Computed values

When Bi on Si's site in HfSiO4 in I41/amd is calculated with DD-RSH-CAM (remark: spin-orbit coupling matters here, and is left out; an unsure finite-size correction; the carriers may be the host's own; a charge may not be stable; this method missed its lab check), the E(4-/5-) - E_VBM is 8.06 eV and the E_CBM - E(4-/5-) is 0.83 eV.

When vacancy-assisted Mo migration in tantalum mononitride in P-62m (Ta-site substitutional–vacancy pair, vacancy also on the Ta site) is calculated with PBEsol on r²SCAN geometries (remark: the same calculation in r2SCAN missed its lab check; may not be converged with the cell's size), the E_a for diffusion at constant c_v is 4.05 eV.

We ran r²SCAN on HSE06 geometries on a Pt substitutional next to a Li interstitial (Pt_Si–Li_i) in diamond cubic silicon (charge state 0, total spin 1/2, approximate point group C1) (remark: the ground state is unsure) and found that its net spin magnetization summed over all Li sites is 0.01 electrons, its net spin magnetization summed over all Pt sites is 0.22 electrons and its net spin magnetization summed over all Si sites is 0.77 electrons.

When ZnCl2 + Si2Cl6 → Zn(SiCl3)Cl + SiCl4 (silylation, gas phase) is calculated with ωB97X-D3(BJ), the r(Zn–Cl) of the reacting bond in the first reactant is 2.08 Å, the BO_Mayer(Zn–Cl) of the reacting bond in reactant 1 is 1.10, the Zn partial charge in the first reactant (Hirshfeld scheme) is 0.56 e, the length of the Si-Si bond of the second reactant that undergoes reaction is 2.31 Å, the MBO of the reacting Si–Si bond in reactant 2 is 0.90 and the reaction-site Si charge in the second reactant from Hirshfeld population analysis is 0.24 e.

We ran r²SCAN ΔSCF on r²SCAN+rVV10 geometries on a C atom (in C4H13N2OZr; bonded to 3 H and N; one of 4 alike) of the adsorbed product of the step O-Zr(NMe2)3* + H2O → O-Zr(NMe2)2(OH)* + HNMe2 (earlier: Zr(NMe2)4 binds at O-H and loses NMe2 as HNMe2) on hydroxylated (0001) surface of hexagonal La2O3 with 10.0 OH groups per nm² (surface coverage 0.83 nm⁻²) (remark: not checked against measurements; one of several forms of this termination; the surface is metastable, as it has a lower form; the product may have lower forms; a little less sure, as it converged slowly) and found that its C 1s CLS relative to gas-phase Zr(NMe2)4 reference (C bonded to 3 H and N, mean over 8 atoms) is -1.72 eV and its C 1s CLS, final-state part, vs. C bonded to 3 H and N in Zr(NMe2)4(g), 8-atom average of such atoms is -0.71 eV.

We ran r²SCAN+rVV10 on one H2 molecule in amorphous ZnSnO3 (at one cell's bottleneck, centred 1.66 Å from the nearest atom of the undisturbed glass, closest contact H to O 1.68 Å) (remark: not checked against measurements; a learned potential made the glass; for the intact gas, which may also react with the glass; the gas reacts beyond the saddle; the energy may include a settling of the glass; a lower path may be missing) and found that its E_a for permeation (highest transition state on the easiest route through the glass vs. the free gas) is 1.83 eV and its ZPVE contribution to the permeation energy barrier is 0.17 eV.

We ran collision-limit rate theory on CCSD(T)//ωB97X-D3(BJ) on the gas-phase proton-transfer reaction SiH2I2 + HN(CH3)2 → SiH2IN(CH3)2 + HI (remark: the same calculation in ωB97M-V missed its lab check on rates; no saddle was found, and the real rate may be far lower) and found that its log10 k_∞ at 100 °C (upper limit, k_∞ in cm³ molecule⁻¹ s⁻¹) is -11.0, its log10 k_∞ at 200 °C (upper limit, k_∞ in cm³ molecule⁻¹ s⁻¹) is -10.9, its log10 k_∞ at 300 °C (upper limit, k_∞ in cm³ molecule⁻¹ s⁻¹) is -10.8 and its log10 k_∞ at 400 °C (upper limit, k_∞ in cm³ molecule⁻¹ s⁻¹) is -10.7.

We ran harmonic transition-state theory on optB88-vdW//rev-vdW-DF2 on the reaction Rh(acac)(cod)* → Rh(cod)* + acac* on Rh(211) precovered with 5.6 Al per nm² (1.78 nm² cell, acac: acetylacetonate, cod: 1,5-cyclooctadiene) (remark: the same calculation in rev-vdW-DF2 missed its lab check on clean surfaces' barriers; no saddle was found on the path; may be too fast, as any rise to the separated fragments isn't counted) and found that its log10 of the reactive uptake coefficient per gas-surface collision at T = 300 °C is 0.0.

When the band of the Si-N stretch of NH2 bonded to Si (mixed with the motion of the slab's own bonds; the higher in wavenumber of 2 such; one mode per cell) at the reacting site after the step N-H* + HfCl4 → N-HfCl3* + HCl on amorphous Si3N4 with 4.3 NH2 and 4.3 NH per nm² (1.2 nm² cell) is calculated with PBEsol (remark: not checked against measurements; one small patch, and a learned potential made the glass; the product may have lower forms), the IR intensity per cell with the field normal to the surface is 6.6 km/mol.

When the reaction O(surface) + 2 HF(g) → 2 F(surface) + H2O(g) on fluorinated anatase-phase TiO2(101) with 5.2 and 5.2 nm⁻² of terminal and bridging F respectively, after replacing 3.4 nm⁻² O by 2 F each (A = 1.16 nm² per surface cell) is calculated with HSE06//r²SCAN+rVV10 (remark: not checked against measurements; a rebuilt layer, which a real surface needn't reach), the ΔE_r averaged over coverage from 0 to this value is -0.72 eV and the mean differential reaction energy over the coverage step from 2.6 per nm² to this coverage is -0.97 eV.

When the neutral complex [Pt(C2H8N2)(OH)4] in water (octahedral, singlet, ligand bound by 2 amine N; ligand, in any protonation state: ethylenediamine) is calculated with ωB97M-V/SMD//B3LYP-D4 with 12 explicit outer waters, the total IAO charge of the explicit outer hydration shell is -0.42 e.

We ran HISS on P at the O position (P_O) in zincite (zinc(II) oxide) (spin state with total moment 0 μB for defect charge +5 and 1 μB for defect charge +4, metastable form of the defect at charge +5) (remark: it has rearranged away from the named sites; the same atoms are lower as another defect; one charge is never the lowest (negative U); an unsure charge correction; this method missed its lab check) and found that its E(5+/4+) - E_VBM is 2.05 eV and its E_CBM - E(5+/4+) is 1.41 eV.

We ran HSE06 (relaxed in HSE06) on interstitial hydrogen in amorphous SnO2 (realization no. 2 of the 156-atom cell, electron chemical potential at the CBM, atomic reference ½H2) (remark: a learned potential made the glass; not checked against measurements; includes a lasting rearrangement of the glass) and found that its formation energy of a hydroxyl with two nearby trapped electrons at the most stable site in charge state -1 is -0.79 eV.

We ran binary-encounter-Bethe (BEB) theory on G0W0 levels//ωB97X-D3(BJ) on gaseous GaCl3(PH3) (name: trichloro(phosphine)gallium) (remark: not checked against measurements) and found that its total ionization cross section at an incident electron energy of 12 eV is 0.361 Å², its total ionization cross section at an incident electron energy of 15 eV is 2.77 Å², its total ionization cross section at an incident electron energy of 20 eV is 7.10 Å², its total ionization cross section at an incident electron energy of 30 eV is 12.7 Å², its total ionization cross section at an incident electron energy of 50 eV is 16.9 Å² and its total ionization cross section at an incident electron energy of 70 eV is 17.6 Å².

We ran HSE06 on C at the O position next to La at the Hf position (C_O–La_Hf) in m-hafnia (O sublattice position coordinated by 4 Hf atoms, mean separation 2.20 Å, total spin magnetization 0 μB (charge state -1), 1 μB (charge state -2), metastable state of the -1 defect) (remark: a lower electronic state was found; such barriers missed their lab check, and real ones can be far lower) and found that its electron capture barrier E_b (classical, CCD, initial charge state q = -1) is 1.41 eV and its Marcus-theory energy barrier to electron capture, initial charge -1 is 1.41 eV.

When the gas-phase abstraction Rh(EtCp)(CO)2 + Cl → Rh(cyclo[C(CH2CH2)CHCHCHCH])(CO)2 + HCl is calculated with PBE0-D3(BJ)//ωB97X-D3(BJ) (remark: the same calculation in ωB97M-V missed its lab check on activation energies; the saddle lies below the separated products), the enthalpic barrier at 298 K from infinitely separated reactants along the doublet reaction path is -35.0 kJ mol⁻¹.

We ran LDA + Kubo-Greenwood on PBEsol geometries on Cu randomly substituted for Al in scandium trialuminide in Pm-3m (12.0 defects per 100 lattice sites, i.e. 16% of the Al sublattice, static lattice, directionally averaged) and found that its residual electrical resistivity is 47.6 μΩ·cm and its specific residual resistivity of the defects ρ_0/c is 4.0 μΩ cm per % of sites.

When polar orthorhombic (Pca21) HfO2 with Ba on 3.12% of the cation sites and Ta on 6.25% of the cation sites (stress-free, one quasi-random Hf29Ta2BaO64 cell, single domain, axis 1 the long one and 3 along the polarization as counted from fluorite) is calculated with r²SCAN (remark: not checked against measurements), the stiffness coefficient C11 is 347 GPa, the stiffness coefficient C22 is 392 GPa, the stiffness coefficient C33 is 376 GPa, the stiffness coefficient C23 is 130 GPa, the stiffness coefficient C13 is 100 GPa and the stiffness coefficient C12 is 136 GPa.

When the band of the O-H stretch of OH bonded to Si and Sn (one mode per cell) at the reacting site before the step Sn-O-H* + HfCl4 → Sn-O-HfCl3* + HCl (earlier: SnCl4 binds at O-H and loses Cl as HCl, then H2O replaces the grafted group's Cl with OH, releasing HCl (three times)) on SiO2(101) (α-cristobalite, 4.9 single silanols/nm²) (A_cell = 1.6 nm²) is calculated with rev-vdW-DF2 (remark: not checked against measurements), the IR intensity per cell with the field normal to the surface is 9.3 km/mol.

We ran rev-vdW-DF2 on MoH2Cp2 adsorbed on Si-terminated tetragonal MoSi2(112) precovered with 6.1 Cl per nm² (lateral cell area: 1.65 nm²) (remark: the surface itself rearranges; includes a transfer of charge that depends on the cell, and is probably overstated; the search may have missed a lower arrangement of the layer; may include a further rebuilding of the surface) and found that its net atoms-in-molecules (AIM) charge of the adsorbate is 0.47 e, its adsorption-induced work function change is -1.15 eV and its highest harmonic wavenumber of the adsorbate is 3172 cm^-1.

We ran PBE0-D3(BJ)//ωB97X-D3(BJ) on gaseous Co(vtms)(CO)2(NO) (name: dicarbonyl(nitrosyl)(vinyltrimethylsilane)cobalt) (remark: not checked against measurements; the double hybrid and the other functionals disagree) and found that its vertical first electron affinity is 0.58 eV.

When the band of the wag of NH2 bonded to two Ir (the higher in wavenumber of 2 such; one mode per cell) at the reacting site after the step N2H4 → NH2* + NH2* (N2H4 dissociates at its N-N bond) on uncovered (111) face of iridium (A_cell = 1.0 nm²) is calculated with r²SCAN+rVV10 (remark: not checked against measurements; the product may have lower forms), the IR intensity per cell with the field normal to the surface is 0.1 km/mol.

When vacancy-assisted Zr migration in hafnium monocarbide in Fm-3m (Hf-site substitutional–vacancy pair, vacancy also on the Hf site) is calculated with r²SCAN (remark: not checked against measurements; a lower path may be missing; activation energies built on it missed their lab check), the 3D migration barrier is 4.98 eV and the energy of the highest solute–vacancy exchange transition state above the lowest-energy solute–vacancy pair is 4.89 eV.

We ran r²SCAN on an O atom (bonded to 2 In and 1 Zn at 1.89 to 2.07 Å) in In-Ga-Zn oxide (amorphous, 3:2:1 metal atomic ratio) (defect-free quenched configuration #8) (remark: such values missed their lab check; a learned potential made the glass) and found that its ¹⁷O QCC (C_Q) is 4.19 MHz and its quadrupole asymmetry parameter η is 0.73.

We ran HSE06 on r²SCAN geometries on an O atom (bonded to 2 In and 2 Zn; 3.54 Å from the defect) at an O vacancy with one H 2.5 Å away (charge -1; as H on metal; the missing O was bonded to 2 In, 1 Ga and 1 Zn; the metals nearest to the vacant site are In at 1.8 Å, In at 1.9 Å, In at 2.7 Å, In at 3.3 Å and Ga at 3.6 Å) in In-Ga-Zn oxide (amorphous, 5:1:3 metal atomic ratio) (remark: such values missed their lab check; a learned potential made the glass; it may ionize in a larger cell; metals trap two of the electrons, and in HSE06 such forms are almost never as stable as charge +1) and found that its ¹⁷O QCC (C_Q) is -2.41 MHz.

When a Mo atom (bonded to 4 N) of intact adsorbed Mo(NtBu)2(NMe2)2 on uncovered (111) face of copper (surface coverage 0.67 nm⁻²) is calculated with r²SCAN+rVV10, the minimum Mo–N bond length is 1.75 Å, the longest Mo–N bond is 2.07 Å and the height along the surface normal, measured from the adsorbate-free slab's topmost heavy atom is 2.7 Å.

When a Ni interstitial (Ni_i) in MgZnO2 in Pmc21 (chemically ordered alloy, elemental reservoirs (Δμ_i = 0 for all species)) is calculated with r²SCAN with HSE06 band edges (remark: a lower state may be missing; an unsure finite-size correction; not checked against measurements), the formation energy for E_F in the middle of the band gap is 1.88 eV and the preferred defect charge q with the electron chemical potential at mid-gap is 2 e.

We ran r²SCAN on an extra Ga atom in amorphous LaAlO3 (charge 0, mean over cells' lowest sites) (remark: this method missed its lab check; a learned potential made the glass; charge or spin leaves the guest in some cells) and found that its shortest Ga–X distance (X = any atom) is 1.96 Å.

We ran ωB97X-D3(BJ) on the reactant complex of the gas-phase reaction Mo((CH3)3CN)2(N(CH3)2)2 + SiH3OH → Mo((CH3)3CNH)((CH3)3CN)(N(CH3)2)2(OSiH3) (singlet; second reactant: a molecular model of a lone silanol, in its smallest model; surface modeled: silica) and found that its distance between the H and O atoms whose bond is broken in the reaction is 0.99 Å, its H-O Mayer bond order (bond broken by the reaction) is 0.83, its Mo–O distance (bond formed in the reaction) is 3.72 Å, its MBO(Mo–O) for the bond formed during the reaction is 0.05, its H–N distance (bond formed in the reaction) is 3.03 Å and its MBO(H–N) for the bond formed during the reaction is 0.00.

When Mo(PF3)6 on I/Mo(110) at an I precoverage of 3.4 atoms/nm² (lateral cell area: 1.75 nm²) is calculated with optB88-vdW//rev-vdW-DF2 (remark: the same calculation in rev-vdW-DF2 missed its lab check on clean surfaces; a ligand is bound by another atom than usual; it binds differently on the clean surface), the change in adsorbate binding energy from the clean surface (positive = weakened, negative = strengthened) is -0.42 eV.

When gaseous ScCl2(NMe2)⁺ (doublet, cation of: dichloro(dimethylamido)scandium) is calculated with ωB97X-D3(BJ), the q_Hirshfeld(Sc) is 0.85 e, the net charge on each Cl atom from Hirshfeld population analysis is -0.15 e, the NMe₂ fragment Hirshfeld charge is 0.44 e, the Hirshfeld N_α − N_β for the Sc atom is 0.05, the Hirshfeld spin density on each chlorine atom is 0.00 and the Hirshfeld α − β electron population of the N(CH₃)₂ fragment is 0.95.

When the gas-phase oxidative addition of SiHCl3 to Ni(CO)3 to form NiH(SiCl3)(CO)3 is calculated with CCSD(T)//ωB97X-D3(BJ) (remark: the same calculation in ωB97M-V missed its lab check on transition metals' reaction enthalpies; the bond is only partly broken in the product), the ΔH_r(T = 298 K) is -49.4 kJ mol⁻¹.